Simulation summary

bare m-HfO₂(1̄11) surface, ordered monolayer of the thiol C12H23F3S (R-SH → RS* + H*, R = 12,12,12-trifluorododecyl, H* on a surface anion), 4.58 molecules per nm², 2 per cell | rev-vdW-DF2 (remark: this kind of calculation missed its lab check; such changes were mostly too negative; protons moved, so the layer isn't quite the equation's product) | work function change upon coating (vacuum level shift, no band bending) 1.68 eV
bare monoclinic ZrO2(-111), ordered monolayer of the phosphonic acid C2H7O3P (R-PO(OH)2 → RPO3H* + H*, R = ethyl, H* on a surface anion), 4.51 molecules per nm², 2 per cell | optB88-vdW on rev-vdW-DF2 geometries (remark: this kind of calculation missed its lab check; such changes were mostly too negative; a proton has passed between the heads, so the equation gives their average form) | work function change upon coating (vacuum level shift, no band bending) -1.13 eV
uncoated TiN(100) substrate, ordered monolayer of the amine C6H7N (R-NH2 → RNH2*, R = phenyl), 3.74 molecules per nm², 1 per cell | BEEF-vdW on rev-vdW-DF2 geometries (remark: this kind of calculation missed its lab check; such changes were mostly too negative) | work function change upon coating -0.99 eV
adsorbate-free Ta(110) surface, ordered monolayer of the phosphonic acid C8H19O3P (R-PO(OH)2 → RPO3H* + ½ H2, R = octyl), 4.35 molecules per nm², 1 per cell | rev-vdW-DF2 (remark: this kind of calculation missed its lab check; such changes were mostly too negative) | work function change upon coating -2.48 eV
bare α-Al2O3(0001), ordered monolayer of the amine C8H19N (R-NH2 → RNH2*, R = octyl), 3.41 molecules per nm², 2 per cell | BEEF-vdW on rev-vdW-DF2 geometries (remark: this kind of calculation missed its lab check; such changes were mostly too negative) | work function change upon coating (vacuum level shift, no band bending) -2.43 eV
bare rutile TiO2(110), ordered monolayer of the phosphonic acid C12H27O3P (R-PO(OH)2 → RPO3H* + H*, R = dodecyl, H* on a surface anion), 2.61 molecules per nm², 1 per cell | rev-vdW-DF2 (remark: this kind of calculation missed its lab check; sensitive to the slab's thickness; such changes were mostly too negative) | work function change upon coating (vacuum level shift, no band bending) -1.17 eV
adsorbate-free Pt(111) surface, ordered monolayer of the thiol C18H38S (R-SH → RS* + ½ H2, R = octadecyl), 3.75 molecules per nm², 1 per cell | BEEF-vdW on rev-vdW-DF2 geometries (remark: this kind of calculation missed its lab check; such changes were mostly too negative) | work function change upon coating -1.93 eV
adsorbate-free Co(0001) surface, ordered monolayer of the amine C4H11N (R-NH2 → RNH2*, R = butyl), 4.76 molecules per nm², 1 per cell | BEEF-vdW on rev-vdW-DF2 geometries (remark: this kind of calculation missed its lab check; such changes were mostly too negative) | work function change upon coating -2.87 eV
adsorbate-free Ag(111) surface, ordered monolayer of the carboxylic acid C5H10O2 (R-COOH → RCOO* + ½ H2, R = butyl), 3.97 molecules per nm², 2 per cell | optB88-vdW on rev-vdW-DF2 geometries (remark: this kind of calculation missed its lab check; such changes were mostly too negative; noisy by about 0.05 eV) | work function change upon coating -0.24 eV
α-quartz SiO₂(0001) with a surface concentration of geminal silanols of 9.7 × 10¹⁴ cm⁻², ordered monolayer of the silanetriol C4H12O3Si (O-H* + R-Si(OH)3 → O-Si(OH)2R* + H2O, R = butyl), 3.25 molecules per nm², 2 per cell | optB88-vdW on rev-vdW-DF2 geometries (remark: this kind of calculation missed its lab check; such changes were mostly too negative; the silanes aren't cross-linked; includes a rearrangement of the surface) | work function change upon coating (vacuum level shift, no band bending) -0.31 eV
adsorbate-free Cu(111) surface, ordered monolayer of the alkyne C8H6 (R-C≡CH → RCC* + ½ H2, R = phenyl), 4.55 molecules per nm², 2 per cell | rev-vdW-DF2 (remark: this kind of calculation missed its lab check; such changes were mostly too negative) | work function change upon coating -1.80 eV
bare m-WO₃(001) surface, ordered monolayer of the thiol C4H10S (R-SH → RS* + H*, R = butyl, H* on a surface anion), 3.69 molecules per nm², 2 per cell | optB88-vdW on rev-vdW-DF2 geometries (remark: this kind of calculation missed its lab check; such changes were mostly too negative; protons moved, so the layer isn't quite the equation's product) | work function change upon coating (vacuum level shift, no band bending) -1.93 eV
Ge(100)-(2×1), with one H on each dimer atom, ordered monolayer of the alkyne C14H26 (Ge-H* + R-C≡CH → Ge-CH=CHR*, R = dodecyl), 3.13 molecules per nm², 1 per cell | r2SCAN+rVV10 on rev-vdW-DF2 geometries (remark: this kind of calculation missed its lab check; such changes were mostly too negative) | work function change upon coating (vacuum level shift, no band bending) -0.78 eV
bare wurtzite ZnO(10-10), ordered monolayer of the thiol C18H38S (R-SH → RS* + H*, R = octadecyl, H* on a surface anion), 3.98 molecules per nm², 2 per cell | BEEF-vdW on rev-vdW-DF2 geometries (remark: this kind of calculation missed its lab check; such changes were mostly too negative) | work function change upon coating (vacuum level shift, no band bending) -0.66 eV
adsorbate-free Au(111) surface, ordered monolayer of the phosphonic acid C10H6F17O3P (R-PO(OH)2 → RPO3H* + ½ H2, R = 1H,1H,2H,2H-perfluorodecyl), 2.29 molecules per nm², 1 per cell | optB88-vdW on rev-vdW-DF2 geometries (remark: this kind of calculation missed its lab check; such changes were mostly too negative; noisy by about 0.05 eV; without the herringbone reconstruction) | work function change upon coating 0.71 eV
adsorbate-free W(110) surface, ordered monolayer of the phosphonic acid C6H7O3P (R-PO(OH)2 → RPO3H* + ½ H2, R = phenyl), 3.54 molecules per nm², 1 per cell | BEEF-vdW on rev-vdW-DF2 geometries (remark: this kind of calculation missed its lab check; such changes were mostly too negative) | work function change upon coating -2.18 eV
uncoated Cu₂O(111) substrate, ordered monolayer of the amine C10H6F17N (R-NH2 → RNH2*, R = 1H,1H,2H,2H-perfluorodecyl), 3.23 molecules per nm², 1 per cell | optB88-vdW on rev-vdW-DF2 geometries (remark: this kind of calculation missed its lab check; such changes were mostly too negative; a non-stoichiometric surface may be more stable; includes a rearrangement of the surface) | work function change upon coating (vacuum level shift, no band bending) -1.79 eV
bare rutile SnO2(110), ordered monolayer of the thiol C8H18S (R-SH → RS* + H*, R = octyl, H* on a surface anion), 3.11 molecules per nm², 2 per cell | optB88-vdW on rev-vdW-DF2 geometries (remark: this kind of calculation missed its lab check; sensitive to the slab's thickness; such changes were mostly too negative) | work function change upon coating (vacuum level shift, no band bending) -1.40 eV
bare Mo(110), ordered monolayer of the thiol C12H26S (R-SH → RS* + ½ H2, R = dodecyl), 4.77 molecules per nm², 1 per cell | BEEF-vdW on rev-vdW-DF2 geometries (remark: this kind of calculation missed its lab check; such changes were mostly too negative) | work function change upon coating -1.86 eV
adsorbate-free Ru(0001) surface, ordered monolayer of the sulfonic acid C8H18O3S (R-SO3H → RSO3* + ½ H2, R = octyl), 3.17 molecules per nm², 1 per cell | optB88-vdW on rev-vdW-DF2 geometries (remark: this kind of calculation missed its lab check; such changes were mostly too negative; noisy by about 0.05 eV) | work function change upon coating -2.45 eV